First-principles data

Task: estimate the PBEsol ΔSCF on r2SCAN+rVV10 geometries result for a C atom (bonded to O and Mo; C-O 1.14 Å, C-Mo 2.07 Å; one of 3 alike) of intact adsorbed Mo(CO)6 on Si(100)-p(2×2) (clean, buckled dimers) (adsorbed at an areal density of 0.85/nm²) (remark: not checked against measurements; at best metastable, as a reacted form is lower; less sure, as electrons probably drifted into a level that the hole pulls down).
Answer: core-level C 1s binding-energy shift (relative to C bonded to O and Mo in gaseous hexacarbonylmolybdenum) -1.34 eV

Q: What does r2SCAN + transition-state theory give for H at an interstitial site in a-Ga2O3 (180-atom cell, configuration 4) (remark: a learned potential made the glass; the activation energy is too high, to judge by measurements)?
A: The trap-limited defect diffusivity at 100 °C as log10(D in cm²/s), E_F at the CBM, trapping in charge state -1 is -16.6, the trap-limited defect diffusivity at 200 °C as log10(D in cm²/s), E_F at the CBM, trapping in charge state -1 is -13.6, the trap-limited defect diffusivity at 300 °C as log10(D in cm²/s), E_F at the CBM, trapping in charge state -1 is -11.6 and the trap-limited defect diffusivity at 400 °C as log10(D in cm²/s), E_F at the CBM, trapping in charge state -1 is -10.2.

Task: estimate the PBE0-D3(BJ)//ωB97X-D3(BJ) result for the gas-phase ion-pair formation e⁻ + MoCpCl(CO)3 → MoCl(CO)3⁻ + Cp⁺ + e⁻ (remark: not checked against measurements).
Answer: E_th (thermochemical, 0 K) 8.09 eV

Task: estimate the PBEsol result for Ru at the coincidence-site interface formed by Cu(111) and wurtzite-type AlN(000-1) with N termination (1 solute per 0.72 nm², 13:9 surface unit cell match, twist angle 13.9°, AlN strain -2.2% and -2.2%) (remark: the same calculation in r2SCAN missed its lab check; an idealized interface, with no sites tried inside the AlN; the fracture surfaces are metastable; a lower, rearranged form isn't counted; the conductor would break within itself first; includes a transfer of charge that parted faces wouldn't have).
Answer: Δ(2γ_int) per solute atom in the Rice-Wang model, solute on the AlN fracture surface (negative = embrittling) -1.23 eV

Task: estimate the r2SCAN+rVV10 result for O2 adsorbed on Ru(0001)-(2×2)-O with 0.25 ML O in hcp hollows (associative (non-dissociative) adsorption at 0.99 nm⁻²) (remark: at best metastable, as a reacted form is lower in r2SCAN+rVV10).
Answer: Bader net charge on the adsorbed molecule or its fragments -0.87 e, Φ(with adsorbate) − Φ(without adsorbate) 0.35 eV and absolute Hirshfeld spin moment of the adsorbate 0.00 μ_B

Task: estimate the rev-vdW-DF2 result for CH3NCHC(CH2)O adsorption on Ni-terminated δ-Ni2Si(100), axes ordered b < a < c.
Answer: net adsorbate charge (Bader partitioning of the electron density) -1.43 e, work-function difference between the surface with and without the adsorbate, one adsorbate per 1.05 nm² -0.72 eV and highest adsorbate normal-mode frequency (harmonic approximation) 3131 1/cm

Task: estimate the RPBE//rev-vdW-DF2 result for AlI* on Mo(110) (remark: the same calculation in rev-vdW-DF2 missed its lab check).
Answer: E_ads (negative if bound) -2.39 eV and formation energy referenced to solid Al and gas-phase HI and H2 -1.98 eV

Task: estimate the PBEsol result for a supported Nb_2 cluster on bare TiN(100) (lowest-lying isomer found, unreacted with the support) (remark: the same calculation in r2SCAN+rVV10 missed its lab check; the program warned about an electronic state).
Answer: cluster binding energy per atom with respect to atoms in vacuum (> 0 if bound) 5.46 eV

Q: What does transition-state theory on optB88-vdW//r2SCAN+rVV10 give for tricarbonyl(trimethylenemethane)ruthenium adsorbed on a full inhibitor layer of aniline (bound by aniline + OH* → C6H6N* + H2O; 2.3 per nm²) on hydroxylated monoclinic ZrO2(-111), with 4.5 bridging OH per nm² (1.33 nm² cell, gas at 10 Pa) (remark: not checked against measurements; with estimated vibrations)?
A: The common logarithm of the fraction of sites occupied by the intact molecule at equilibrium at 250 °C, disregarding reactions is -3.9.

Q: What does r2SCAN-D4//ωB97X-D3(BJ) give for the gas-phase electron-impact dissociative ionization e + HC3N → CHCC⁺ + N + 2e (parent molecule: cyanoacetylene)?
A: The E_th (thermochemical, 0 K) is 17.57 eV.

Q: What does PBEsol on HSE06 geometries give for an oxygen–zirconium divacancy in ordered Hf0.5Zr0.5O2 (No. 7) (polar orthorhombic phase, Hf and Zr in alternate (001) planes, charge -1, spin 1/2, on the O site with 1 Hf and 2 Zr at a mean 2.11 Å, about C1 symmetry, nucleus: O with 2 Hf at 2.09 Å, 1 O at 2.21 Å and 1 Zr at 2.73 Å, with the most spin) (remark: this charge is never the stable one)?
A: The ¹⁷O isotropic hyperfine coupling constant is -24.5 MHz, the anisotropic part b of the ¹⁷O hyperfine interaction (A∥ = a_iso + 2b) is -87.2 MHz, the e²qQ/h for ¹⁷O is -8.51 MHz and the integrated spin magnetization in the atom's Voronoi volume is 0.572 electrons.

Task: estimate the LAK on r2SCAN geometries result for F-43m 3C-SiC with B impurities filling 3.12% of the Si sites (N_B = 1.5×10²¹ cm⁻³) (neutral dopants in a periodic supercell, undoped r2SCAN lattice parameters, without SOC) (remark: the same calculation in HSE06 missed its lab check).
Answer: computed change in E_g on adding as many holes to the undoped host in jellium 0.041 eV, optical mass of the pristine host at the same hole density with compensating jellium 0.713 m_0 and unscreened plasma frequency ħω_p (undoped host, same hole density, compensating jellium) 1.71 eV

Task: estimate the transition-state theory on optB88-vdW//r2SCAN+rVV10 result for tetrakis(tert-butoxo)hafnium adsorbed on a full inhibitor layer of butylphosphonic acid (bound by BuPO3H2 → PC4H10O3* + ½ H2; 5.4 per nm²), less one molecule per cell, on clean (111) surface of copper (in-plane cell area 1.48 nm², pressure of the gas 10 Pa) (remark: not checked against measurements; the reference layer relaxed to a lower form; with estimated vibrations).
Answer: common logarithm of the fraction of sites occupied by the intact molecule at equilibrium at 250 °C, disregarding reactions -7.2

Q: What does HSE06 give for N_O + H near the interface of amorphous HfO2 on amorphous InGaZn4O7 (at a depth of 6.7 Å in amorphous InGaZn4O7 from interface 1) (remark: one site in one model; not checked against measurements)?
A: The H binding energy relative to interstitial H 5.8 Å into a-InGaZn4O7, positive if bound, E_F at the CBM of a-InGaZn4O7 is 1.10 eV.

Q: What does optB88-vdW//rev-vdW-DF2 give for the reaction Al(CH3CH(CH2)CH3)(dmap)* → Al(CH3CH(CH2)CH3)* + dmap* on Al-terminated θ-CuAl2(001) (dmap: 1-dimethylamino-2-propoxide) (remark: the same calculation in rev-vdW-DF2 missed its lab check; DFT didn't follow the whole path)?
A: The E_TS − E_IS, with the adsorbed reactant as initial state is 1.03 eV.

Q: What does HSE06 (partly with r2SCAN force constants) + T-matrix and Boltzmann transport give for a Sn substitutional on In in ZnInGaO4 (No. 160) (ordered cell, q = +1, no phonon-electron scattering, n_def = 1e20 cm⁻³, isotropic average) (remark: the same calculation in r2SCAN missed its lab check on dopants that give free carriers; the defect's scattering is probably a little low; the real, disordered material conducts heat much less well)?
A: The k_L (T = 200 K) is 42.9 W/m-K, the k_L (T = 400 K) is 17.4 W/m-K and the k_L (T = 600 K) is 10.9 W/m-K.

Q: What does r2SCAN give for the Ni interstitial in monoclinic HfO2?
A: The nickel Bader net charge at a total defect charge of +3 is 1.30 e, the nickel Bader net charge at a total defect charge of +2 is 0.96 e, the nickel Bader net charge at a total defect charge of +1 is 0.69 e and the nickel Bader net charge at a total defect charge of 0 is 0.27 e.

Task: estimate the HSE06 result for a Cd substitutional on In in bixbyite In2O3 (No. 206) (lowest formation energy configuration for each q) (remark: not checked against measurements).
Answer: change in charged-state formation energy at E_F = VBM, q = -1, hydrostatic ΔV/V = -1.5% 69 meV, change in charged-state formation energy at E_F = VBM, q = -1, hydrostatic ΔV/V = +1.5% -70 meV, ΔE_f at -2% biaxial strain in the (001) plane, lowest-energy defect orientation, q = -1, E_F = E_VBM 34 meV, ΔE_f at +2% biaxial strain in the (001) plane, lowest-energy defect orientation, q = -1, E_F = E_VBM -141 meV, change in defect formation energy at -1% strain under uniaxial stress along [110] for charge state -1, most favorable orientation, Fermi level at the VBM 0 meV and change in defect formation energy at +1% strain under uniaxial stress along [110] for charge state -1, most favorable orientation, Fermi level at the VBM -26 meV

Q: What does r2SCAN give for interstitial molecular N2 in amorphous In-Ga-Zn-O with In:Ga:Zn of 10:1:1 (at a site beside a void where it rests at charge 0 as an N2 molecule, with N bonded to Zn at 2.47 Å, and N bonded to In at 2.63 Å, Fermi level at the conduction band minimum, against N2 gas) (remark: a learned potential made the glass; not checked against measurements; without dispersion; one site in one model)?
A: The charged-state formation energy (q = 0) is 0.82 eV.

Q: What does optB88-vdW//r2SCAN+rVV10 give for tricarbonyl(trimethylenemethane)ruthenium adsorbed on a full inhibitor layer of acetylacetone (enol) (bound by Hacac + OH* → C5H7O2* + H2O; 3.6 per nm²), less one molecule per cell, on amorphous Al2O3 with 7.2 OH per nm² (1.11 nm² cell) (remark: not checked against measurements; one patch of a glass that a learned potential made; the slab has a lower form)?
A: The adsorption energy of the intact molecule, negative when bound is -0.61 eV.

Task: estimate the r2SCAN ΔSCF on r2SCAN+rVV10 geometries result for a Si atom (in H2ISi; bonded to 2 H and I, and to Ge of the surface) of reacted SiH2I2 (split into H2ISi (on Ge) and I (on Ge)) on Ge(100)-p(2×2) (clean, buckled dimers) (adsorbed at an areal density of 0.78/nm²) (remark: its lab check passed, but had no case like this; other products may be lower; less sure, as electrons probably drifted into a level that the hole pulls down).
Answer: Si 2p3/2 XPS binding energy referred to the vacuum level of the surface before adsorption and calibrated to a single measured peak 105.61 eV

Task: estimate the CCSD(T)//ωB97X-D3(BJ) result for electron ionization of gaseous BH2(OH) with neutral loss of BH2 to leave OH⁺ and 2 free electrons (remark: not checked against measurements).
Answer: E_th (thermochemical, 0 K) 19.40 eV

Q: What does ωB97M-V/SMD//B3LYP-D4 give for the breaking of the Ge-O bond in a cluster model of GeO2, Ge(OH)3-OGe(OH)3, on reaction with NH3 in the aqueous phase (extra explicit waters: 3, etchant: 1 M, mechanism: associative) (remark: this method missed its lab check)?
A: The third-intermediate (adduct) electronic energy relative to the reactants at infinite separation is -51.7 kJ mol⁻¹, the electronic energy of the fourth saddle point (Ge–O dissociation step) relative to the separated-reactant asymptote is -50.4 kJ mol⁻¹ and the product complex (PC) electronic energy relative to infinitely separated reactants is -79.1 kJ mol⁻¹.

Q: What does r2SCAN give for a Ni substitutional on Mg in MgO?
A: The d_min(Ni–O), q = -1 is 2.14 Å and the Ni off-site displacement, q = -1 is 0.00 Å.

Task: estimate the r2SCAN+rVV10 result for the reaction Si-CH3 + HCl → Si-Cl + CH4 of one molecule with one Si-CH3 bond in amorphous organosilicate dielectric (SiCOH) containing one -CH3 group per silicon atom (simulated as Si22C22O33H66) (at one 1.85 Å bond picked for a low product, with the attacked Si bonded to 2 O and 2 C, and the leaving C to 3 H and 1 Si at angles of 110°, 111° and 112° to the bond, in the product) (remark: the glass is a bond-switching model).
Answer: net Bader charge of the silicon atom under attack 3.08 e and Bader charge q of the Cl from the incoming molecule -0.78 e

Q: What does PBE0-D3(BJ) give for gaseous Ta(OH) (remark: spin-orbit coupling is treated only roughly)?
A: The energy of the quintet relative to the triplet is 22.6 kJ/mol and the E(BS singlet) − E(triplet) is 27.5 kJ mol⁻¹.

Task: estimate the PBEsol + defect scattering theory result for Cl substituting for Ti in an off-center position in TiSi2 (No. 70) (axes labelled so that c > b > a) (remark: not checked against measurements).
Answer: orientationally averaged specific residual resistivity (dilute limit) 30.3 μΩ cm per at.%

Task: estimate the PBEsol ΔSCF on r2SCAN+rVV10 geometries result for an O atom (in C10H10Co2O4; bonded to C; O-C 1.18 Å; one of 2 alike) of reacted dicobalt hexacarbonyl tert-butylacetylene (split into C10H10Co2O4 (on Ir), CO (on Ir and O) and CO2 (with O from the slab, with no bond to the surface)) on p(2×2)-O/Ir(111) (0.25 ML, fcc hollow) (adsorbed at an areal density of 0.98/nm²) (remark: its lab check passed, but had no case like this; other products may be lower).
Answer: O 1s binding energy (referenced to the Fermi level, calibrated to one measured line) 530.60 eV

Q: What does ωB97M-V//ωB97X-D3(BJ) give for gaseous BCl2(OEt) (name: dichloro(ethoxy)borane)?
A: The energy of the relaxed cation relative to the cation at the neutral geometry is -0.60 eV.

Task: estimate the ωB97X-D3(BJ) result for gaseous RhH(PF3) (name: hydrido(trifluorophosphine)rhodium).
Answer: distance between Rh and H 1.521 Å, distance between Rh and P 2.046 Å and H–Rh–P angle 79 degrees

Q: What does ωB97M-V/SMD//B3LYP-D4 with 12 explicit outer waters give for the reaction [MoO3(OH)]⁻ + Cl⁻ + H⁺ ⇌ [MoO3Cl]⁻ + H2O in aqueous solution (remark: not checked against measurements, and ωB97M-V/SMD's mean absolute error on binding constants is 1.8 log units)?
A: The log_10 K (25 °C) is -3.9 and the standard Gibbs energy of reaction (Δ_rG°) at 25 °C is 22.2 kJ mol⁻¹.

Q: What does ωB97X-D3(BJ) give for gaseous MoSF⁺ (triplet, cation of: fluorosulfidomolybdenum)?
A: The Hirshfeld charge of the molybdenum atom is 1.06 e, the Hirshfeld charge of the sulfur atom is 0.11 e, the Hirshfeld charge of the fluorine atom is -0.17 e, the Mo Hirshfeld spin population is 2.12, the S Hirshfeld spin population is -0.21 and the F Hirshfeld spin population is 0.08.